Calculated properties

| Compound | Space group | System | Method | Remark | Result |
|---|---|---|---|---|---|
| CsBiO2 | C2/c | Pb substituting for Bi, 1 in 8 | WC | - | net spin moment of the cell 1 μB; largest spin moment on one atom 0.255 μB |
| monoclinic Ag₂W₅ (110) surface | C2/m | 13.1 Å film | r2SCAN+SOC | - | density of states within about 0.2 eV of the Fermi level 0.615 states/eV per atom |
| cubic CuNaKRbF₆ | F-43m | - | r2SCAN meta-GGA | - | volume 14.1 Å³ per atom |
| hexagonal MoWNb₂Se₈ | P-6m2 | neutral interstitial F atom, 36-atom cell, from the pure elements | PET-MAD-S 1.6 (machine-learned potential) | doubtful: it includes the strain energy of another functional's geometry | formation energy -0.66 eV |
| tetragonal CuGdOSe (100) surface | P4/nmm | 7.8 Å film | HSE06 hybrid DFT | - | electron affinity 2.22 eV |
| elemental iron (Fe) | - | thin (0001)-oriented layer, about 8 Å thick | DFT-LDA | doubtful | work function 5.53 eV |
| orthorhombic MgCa₂AsSb | Cmc2₁ | - | PET-OMAD-S+D3(BJ) (machine-learned potential) | - | shear modulus (Hill average) 27.63 GPa; Young's modulus (Hill average) 68.58 GPa; Poisson's ratio (Hill average) 0.241; longitudinal speed of sound in a polycrystal 4.562 km/s; transverse speed of sound in a polycrystal 2.664 km/s; elastic Debye temperature 298.1 K |
| CdZnSeTe | P1 | neutral Zn vacancy (site 2 of 4), 32-atom cell | r2SCAN meta-GGA | - | mean outward shift of the defect site's first shell of neighbours -0.067 Å; largest shift of a host atom 0.329 Å |
| SrNiCuSi | P-6m2 | neutral Ni-on-Cu antisite, 32-atom cell | HSE06 hybrid DFT | - | density of states within about 0.4 eV of the Fermi level 0.390 states/eV per atom |
| K2PbSeTe | P21/m | (010) surface, 6.8 Å film | GGA-PBEsol | - | calculated band gap 1.85 eV |
| tetragonal Rh₃RuCa₂Si₄ | P-4m2 | neutral interstitial Ru, 30-atom cell | OFR2 | - | density of states within about 0.4 eV of the Fermi level 0.387 states/eV per atom |
| tetragonal MnCaSb₂ (100) surface | P4/nmm | 6.4 Å film | HISS | not the ground state; doubtful | work function 4.09 eV |
| Cs2PdAuO4 | Amm2 | neutral Pd vacancy, 32-atom cell, from the pure elements | HSE06 hybrid DFT | doubtful: it includes the strain energy of another functional's geometry | formation energy 5.12 eV |
| orthorhombic VZnO₃ (100) surface | Pnma | 5.1 Å film | r2SCAN+D3(BJ) | - | ionization potential 4.75 eV |
| SrLaIr | P21/m | Pt substituting for Ir, 1 in 8 | vdW-DF-C09 | - | density of states within about 0.4 eV of the Fermi level 0.582 states/eV per atom |
| germanium monophosphide (GeP) | - | two-dimensional (2D) nanosheet | HSE06 hybrid DFT | - | calculated widest gap near the Fermi level 2.140 eV; calculated gap between filled and empty levels 2.140 eV |
| monoclinic W₂TaS₅Se | Cm | P dopant on a S site (site 3 of 3), 20% P | LDA (VWN) | - | density of states within about 0.4 eV of the Fermi level 0.538 states/eV per atom |
| monoclinic GeSi₁₃ | Cm | P dopant on a Si site (site 7 of 7), 1 in 65 | r2SCAN+rVV10 | - | substitution energy 0.32 eV |
| AgIrMoW | - | thin (001)-oriented layer, about 10 Å thick (on the ordered crystal's own axes) | HISS+SOC | - | calculated band gap 0.00 eV |
| tetragonal Ga₂Au₃AgTi₂ | P4mm | - | GGA-PBEsol | - | net magnetic moment 0.19 μB per atom |
| IrWO5 | Amm2 | N substituting for O (next to 2 Ir and 1 W), 1 in 20 | r2SCAN-L | doubtful: it includes the strain energy of another functional's geometry | substitution energy 2.56 eV |
| hexagonal YFrO₂ | P6₃/mmc | - | HSE06 hybrid DFT | - | calculated smallest direct gap 4.300 eV |
| tetragonal Li₄OCl₂ | I4/mmm | - | GGA-PBEsol | - | volume 13.0 Å³ per atom |
| Li3Al2GaO6 | Cm | - | r2SCAN+D3(BJ) | - | mean electron effective mass 0.41 electron masses |
| monoclinic Sn₃TaS₄Se₄ | Pm | two-dimensional (2D) nanosheet, 3 layers | HSE06+D3(BJ) | - | calculated band gap 0.00 eV |
| hexagonal SnCdEu (10-10) surface | P6₃mc | 4.2 Å film | HISS | doubtful: it includes the strain energy of another functional's geometry | surface energy 0.94 J/m² |
| rhombohedral Mo₂VC₂ (11-20) surface | R-3m | 10.3 Å film | HSE06 hybrid DFT | - | calculated band gap 0.00 eV |
| Al2Ge2O7 | C2/c | (001) surface, 4.6 Å film | GGA-PBEsol | - | ionization potential 6.63 eV |
| hexagonal SnInY₄C₂ | P-6m2 | Si dopant on an In site, 1 in 4 | r2SCAN meta-GGA | - | density of states within about 0.4 eV of the Fermi level 0.364 states/eV per atom |
| monoclinic KNa₃Ag₂SbBi | Pm | - | r2SCAN meta-GGA | - | volume 29.0 Å³ per atom |
| tetragonal Ag₄BaAs₂ | P4₂/mnm | - | HSEsol | - | density of states within about 0.4 eV of the Fermi level 0.153 states/eV per atom |
| trigonal AlGeO₃ (10-10) surface | P-31m | 12.6 Å film | HSE06 hybrid DFT | - | mean distance to the nearest neighbour 1.792 Å; distance between the film's outermost nuclei 11.32 Å; shortest distance between two atoms 1.768 Å |